Calculated properties

compound	system	theory	remark	result
an isolated pair of neutral Sb and I atoms	lowest electronic state found, classical scattering by the repulsive part of the potential, by centre-of-mass energy	scalar-relativistic ωB97M-V	not checked against measurements	σm at 100 eV 6.00 Å²; σm at 300 eV 3.80 Å²; σm at 1000 eV 2.15 Å²; σm at 3000 eV 1.14 Å²
an isolated pair of neutral Ru and Tl atoms	lowest electronic state found, classical scattering by the repulsive part of the potential, by centre-of-mass energy	scalar-relativistic CCSD(T)	not checked against measurements; less sure, as one determinant describes the pair poorly	σm at 100 eV 5.62 Å²; σm at 300 eV 3.63 Å²; σm at 1000 eV 2.10 Å²
an isolated pair of neutral Kr and Pt atoms	lowest electronic state found, classical scattering by the repulsive part of the potential, by centre-of-mass energy	scalar-relativistic LDA	not checked against measurements	σm at 100 eV 4.91 Å²; σm at 300 eV 3.24 Å²; σm at 1000 eV 1.87 Å²; σm at 3000 eV 1.03 Å²
isolated neutral Br–Sb atom pair	lowest electronic state found, classical scattering by the repulsive part of the potential, by centre-of-mass energy	scalar-relativistic CCSD(T)	not checked against measurements	σm at 100 eV 5.14 Å²; σm at 300 eV 3.19 Å²; σm at 1000 eV 1.78 Å²; σm at 3000 eV 0.925 Å²